Computed values

* ZnRb2SiS4 (space group C2, #5): r2SCAN+rVV10 volumetric mass density 3.02 g/cm3, formation energy ΔEcp relative to the most competing phases 18 meV/atom, cohesive energy 3.77 eV/atom